First-principles data

Task: estimate the DFT (r2SCAN) result for ScPdAu [Cmcm].
Answer: ρλ figure of merit along the worst transport axis 13.9 ×10⁻¹⁶ Ω m²

Task: estimate the DFT (r2SCAN) result for Pd2Au5Zn5 [C2/m].
Answer: mean atoms-in-molecules (AIM) charge on Pd -0.39 e, mean atoms-in-molecules (AIM) charge on Au -0.44 e and mean atoms-in-molecules (AIM) charge on Zn 0.59 e

Task: estimate the DFT (r2SCAN) result for Cu5Au5In2 [C2/m].
Answer: interband contribution to ε_2 at 0.5 eV 111, interband contribution to ε_2 at 0.75 eV 51, interband contribution to ε_2 at 1 eV 27, interband contribution to ε_2 at 1.25 eV 14, interband contribution to ε_2 at 1.5 eV 8.4 and interband contribution to ε_2 at 2 eV 7.7

Task: estimate the DFT (r2SCAN) result for AgMg2WO6 [P21/c].
Answer: V_zz at the Ag nucleus 6.61 ×10²¹ V/m², (V_xx − V_yy)/V_zz at the Ag site 0.55, V_zz at the Mg nucleus -1.41 ×10²¹ V/m², (V_xx − V_yy)/V_zz at the Mg site 0.31, Mg quadrupolar coupling constant C_Q (absolute value) 6.79 MHz and highest-frequency Mg NQR line 2.00 MHz